CsNdCuTe3 [P2_1/m]; optB86b-vdW (remark: 4f levels left out); computed energy band gap: 0.00 eV
Er2Ni2Si3 [Cmcm]; anisotropic Eliashberg theory in r²SCAN; superconducting transition temperature from anisotropic Eliashberg theory with the r2SCAN functional: 0.2 K
HgBS [P-3m1]; r²SCAN+rVV10; Drude plasma frequency for E ∥ b: 1.83 eV; plasma frequency along the c axis: 0.33 eV; maximum plasma frequency over all directions: 1.83 eV
AlB2-type ScB2 [P6/mmm]; r²SCAN, quasi-harmonic to first order; average linear CTE at 300 K (r2SCAN): 6.0 10⁻⁶/K; linear thermal expansivity α averaged from 300 K to 1000 K using the r2SCAN meta-GGA: 8.1 10⁻⁶/K; thermodynamic Gruneisen parameter γth at T = 300 K from the r2SCAN meta-GGA: 1.27; isochoric temperature derivative of pressure at 300 K from r2SCAN: 3.41 MPa/K [measured: linear thermal expansion coefficient = 7.1 10⁻⁶/K (293 to 873 K, average over directions)]
ZnMnS2 [Pmc2_1]; HSE06; computed energy band gap: 3.53 eV
Ti2Ge [I4/mmm]; anisotropic Eliashberg theory in r²SCAN; superconducting transition temperature from anisotropic Eliashberg theory with the r2SCAN functional: 7.7 K
stolzite (PbWO4); the study of doping limits (r²SCAN, against HSE06's band edges); p-type pinning level E_pin − E_VBM: 1.12 eV
Cu3Co3S8 [R-3m]; r2SCAN; V/N: 15.3 Å^3/atom